Task: estimate the SevenNet-l3i5 (machine-learned potential) result for TaW2B4 [Immm].
Answer: cell volume per atom 9.9 Å³/atom

Q: What does r2SCAN+D3(BJ) give for a freestanding sheet of SnGeSe4 [C2/c] (1L)?
A: The cleavage energy is 0.32 J m-2.

Q: What does r2SCAN give for Hf_Ta (site 1 of 2) in Ta2WMoC4 [P3m1] (sublattice concentration 1/8)?
A: The unit-cell parameter a is 2.982 Å, the lattice constant c is 11.41 Å, the mean distance between the dopant and its 6 nearest neighbours is 2.310 Å and the relative change in volume per atom is 0.736 %.

Task: estimate the HISS result for EuIrSn2(001) [Cmcm] (film thickness 15.0 Å).
Answer: computed energy band gap 0.00 eV

Q: What does HSE06 give for a neutral Pd vacancy (site 2 of 2) in Pd4GeSe8 [R-3m] (26-atom cell, from the pure elements) (remark: doubtful: it includes the strain energy of another functional's geometry)?
A: The formation energy E_f is 3.04 eV.

Q: What does PBEsol give for Cs2PdS2(100) [Cmc2_1] (film thickness 7.4 Å)?
A: The ionization energy is 2.76 eV.

Task: estimate the LAK result for VO2 [C2/m].
Answer: magnetic moment 0.33 μB/atom

Task: estimate the rev-vdW-DF2 result for Sn4Ge4SeS3Te4 [Cm].
Answer: formation energy per atom -0.28 eV atom⁻¹

Q: What does MACE-MPA-0 (machine-learned potential) give for AuSn2Sb(11-20) [R3m] (film thickness 6.2 Å)?
A: The surface energy γ is 0.35 J m-2.

Task: estimate the LDA result for MgRuIrGe(110) [F-43m] (film thickness 4.3 Å).
Answer: D(E) averaged from about 0.2 eV below to about 0.2 eV above EF 1.450 states/eV per atom

Task: estimate the HSE06 result for Cd substituting for Al (next to 3 Ga, 2 Ge and 5 W) in W3GaAl3Ge2 [C2] (1 in 9).
Answer: D(E) averaged from about 0.4 eV below to about 0.4 eV above EF 0.221 states/eV per atom

Q: What does BEEF-vdW give for Ti3Ru [Fm-3m]?
A: The magnetic moment is 0.60 μB/atom.

Q: What does WC give for InAlSe2 [P-1]?
A: The electron band mass is 0.27 mₑ.

Q: What does r2SCAN give for a (110)-oriented slab of Ti2WRh (thickness ~9 Å, Cr replacing the outermost Ti atoms)?
A: The D(E) averaged from about 0.2 eV below to about 0.2 eV above EF is 0.699 states/eV per atom, the spin polarisation in the vicinity of the Fermi level is 16.72 % and the largest single-site spin moment (m_max) is 2.773 μB.

Q: What does HISS give for Mn3Fe3Ge2 [P-6m2] (remark: doubtful: the cells may be in different spin or electronic states, so their differences needn't come from the stated change)?
A: The D(E) averaged from about 0.4 eV below to about 0.4 eV above EF is 0.248 states/eV per atom, the spin polarisation in the vicinity of the Fermi level is -3.55 % and the largest single-site spin moment (m_max) is 4.010 μB.

Task: estimate the rVV10 result for a freestanding sheet of Nb2RhS6 [C2/m] (2-layer-thick film).
Answer: cleavage energy 0.48 J m-2